* the gas-phase reaction AsHCl2 → AsCl2 + H: PBE0-D3(BJ) ΔH_diss(298 K) of the bond 263.6 kJ mol⁻¹, molar reaction entropy Δ_rS_m at 298 K and 1 bar 112 J/(mol K)